We ran harmonic transition-state theory on RPBE//rev-vdW-DF2 on the reaction CCCHCHCO* → CCHCHCC* + O* on Ir(100) and found that its 200 °C forward rate constant, log10(k/s⁻¹) is 1.4, its 300 °C forward rate constant, log10(k/s⁻¹) is 3.3, its 400 °C forward rate constant, log10(k/s⁻¹) is 4.6 and its log10(k_rev/s⁻¹) at 300 °C, per site at unit coverages is 7.5.
When reaction of adsorbed Ru(acac)2 with adsorbed O to Ru(acac)* + CH3C(O)2CHC(CH3)O* on Ru(10-11) (acac: acetylacetonate) is calculated with harmonic transition-state theory on RPBE//rev-vdW-DF2 (remark: the path may rise further; a much lower path may exist; only an estimate, as no saddle converged), the log10(k_f/s⁻¹) at 200 °C, per site at unit coverages is -11.5, the log10(k_f/s⁻¹) at 300 °C, per site at unit coverages is -7.3 and the log10(k_f/s⁻¹) at 400 °C, per site at unit coverages is -4.3.
We ran harmonic transition-state theory on r2SCAN+rVV10//rev-vdW-DF2 on the step RhF6* + Si* → RhF5* + SiF* on Rh(111) with a preadsorbed Si coverage of 9.9 nm⁻² (1.01 nm² cell) (remark: the same calculation in rev-vdW-DF2 missed its lab check on clean surfaces' barriers; an adsorbed state may be short-lived; it may split as it lands; the surface itself rearranges; only an estimate, as no saddle converged; the slab's lower magnetic state isn't used; may be too fast, as any rise to the separated fragments isn't counted) and found that its log10(k_f/s⁻¹) at 200 °C, per site at unit coverages is 6.7, its log10(k_f/s⁻¹) at 300 °C, per site at unit coverages is 7.8 and its log10(k_f/s⁻¹) at 400 °C, per site at unit coverages is 8.5.
We ran harmonic transition-state theory on optB88-vdW//rev-vdW-DF2 on the reaction NH3* → NH2* + H* on Mo(321) precovered with 2.7 CH2CHCH2 per nm² (1.11 nm² cell) (remark: the same calculation in rev-vdW-DF2 missed its lab check on clean surfaces' barriers) and found that its 200 °C forward rate constant, log10(k/s⁻¹) is 5.7, its 300 °C forward rate constant, log10(k/s⁻¹) is 6.8, its 400 °C forward rate constant, log10(k/s⁻¹) is 7.6 and its log10(k_rev/s⁻¹) at 300 °C, per site at unit coverages is -3.2.
When cleavage of chlorine from surface-bound AlHCl, with AlH and Cl both staying adsorbed, on NiAl(100) terminated by aluminum is calculated with harmonic transition-state theory on RPBE//rev-vdW-DF2 (remark: an earlier saddle may be higher), the 200 °C forward rate constant, log10(k/s⁻¹) is 6.5, the 300 °C forward rate constant, log10(k/s⁻¹) is 7.5, the 400 °C forward rate constant, log10(k/s⁻¹) is 8.1 and the log10(k_rev/s⁻¹) at 300 °C, per site at unit coverages is 5.5.
When Si3H8* ⟶ SiH3SiH2SiH2* + H* on a 4.0 nm⁻² Cp-precovered, Si-terminated CoSi2(111) surface (1.49 nm² cell) is calculated with harmonic transition-state theory on optB88-vdW//rev-vdW-DF2 (remark: the same calculation in rev-vdW-DF2 missed its lab check on clean surfaces' barriers; the layer has a lower arrangement that the search missed), the 200 °C forward rate constant, log10(k/s⁻¹) is -1.5, the 300 °C forward rate constant, log10(k/s⁻¹) is 0.8, the 400 °C forward rate constant, log10(k/s⁻¹) is 2.5 and the log10(s_r) at 300 °C, with s_r the reactive sticking coefficient without blocking by the layer is -9.7.